[GGA-PBEsol] Al₂Si₂O₇ (P2₁/c, #14) (remark: doubtful): hole effective mass (harmonic mean over directions) = 3.004 m₀
[WC] Pb₂HgS₂Te (Cm, #8) (remark: doubtful): hole effective mass (harmonic mean over directions) = 0.313 m₀
[HSE06+D3] CS₂ (P4₂/mnm, #136), (001) in-plane biaxial strain of +2.25% (remark: doubtful): hole effective mass (harmonic mean over directions) = 1.262 m₀
[r2SCAN+D4] corundum-type In2O3 (R-3c), +4.5% shear strain between [1-100] and [11-20] (remark: doubtful): hole effective mass (harmonic mean over directions) = 1.467 m₀
[revTPSS] Ba₂ScBiZr₂O₉ (Cmmm, #65) (remark: doubtful): hole effective mass (harmonic mean over directions) = 1.621 m₀
[rVV10] ZrPtS4 (P2/m), -1% uniaxial strain along [001]: hole effective mass (harmonic mean over directions) = 0.573 m₀, E_strain = 0.545 meV atom⁻¹, uniaxial tensile stress (negative in compression) = -0.830 GPa
[r²SCAN] InGaMgO₄ (R3m, #160), (0001) in-plane biaxial strain of +0.8% (remark: doubtful): hole effective mass (harmonic mean over directions) = 2.545 m₀
[WC] Rb₂TaNbO₆ (Imm2, #44) (remark: doubtful): hole effective mass (harmonic mean over directions) = 1.626 m₀
[r²SCAN] Zr₃Pt₄Sb₂As₂ (I-42m, #121): hole effective mass (harmonic mean over directions) = 0.440 m₀
[r²SCAN] GeS2 (I-42d), -1% biaxial strain in the (100) plane: hole effective mass (harmonic mean over directions) = 0.653 m₀, E_strain = 0.986 meV atom⁻¹, mean in-plane stress σ_∥ (positive = tensile) = -0.672 GPa
[r²SCAN] MgBe₃Se₄ (P-43m, #215), (001) in-plane biaxial strain of -3%: hole effective mass (harmonic mean over directions) = 0.454 m₀, E_strain = 12.89 meV atom⁻¹, mean in-plane stress σ_∥ (positive = tensile) = -3.658 GPa
[TM] C2H4O2SSe (Pc), at 3 GPa: hole effective mass (harmonic mean over directions) = 1.307 m₀